Simulation summary

ordered Zr<sub>2</sub>In<sub>0.5</sub>Ga<sub>0.5</sub> (C2/m, no. 12) was studied in SevenNet-0 (machine-learned potential) (remark: doubtful: it relaxed to a cell whose proportions differ from the given one's by over 8%), where its shear modulus (VRH average) equals 17.32 GPa, its Young's modulus (Voigt–Reuss–Hill average) equals 49.34 GPa, its isotropic Poisson ratio (VRH) equals 0.424, its longitudinal sound velocity v<sub>l</sub> (polycrystalline) equals 4.336 km s⁻¹, its polycrystalline shear wave velocity equals 1.575 km s⁻¹ and its Debye temperature from elastic constants equals 190.7 K.

rubidium hexafluorobromate (RbBrF<sub>6</sub>) (R-3m, no. 166) was studied in DFT (PBEsol), where its shear modulus (VRH average) equals 4.40 GPa, its Young's modulus (Voigt–Reuss–Hill average) equals 11.87 GPa, its second-order elastic constant C<sub>11</sub> equals 23.41 GPa, its second-order elastic constant C<sub>12</sub> equals 9.94 GPa and its second-order elastic constant C<sub>13</sub> equals 6.46 GPa.

VCoSi (F-43m) was studied in SevenNet-l3i5 (machine-learned potential), where its shear modulus (VRH average) equals 41.05 GPa, its Young's modulus (Voigt–Reuss–Hill average) equals 116.0 GPa, its second-order elastic constant C<sub>11</sub> equals 270.5 GPa, its second-order elastic constant C<sub>12</sub> equals 197.6 GPa, its second-order elastic constant C<sub>44</sub> equals 44.42 GPa and its isotropic Poisson ratio (VRH) equals 0.413.

ordered Ga<sub>2.5</sub>Al<sub>0.5</sub>N<sub>2</sub>P (R3, no. 146) was studied in PET-OMAD-S (machine-learned potential), where its shear modulus (VRH average) equals 72.40 GPa, its Young's modulus (Voigt–Reuss–Hill average) equals 182.4 GPa, its second-order elastic constant C<sub>11</sub> equals 235.4 GPa, its second-order elastic constant C<sub>12</sub> equals 85.92 GPa, its second-order elastic constant C<sub>13</sub> equals 59.74 GPa and its second-order elastic constant C<sub>33</sub> equals 256.6 GPa.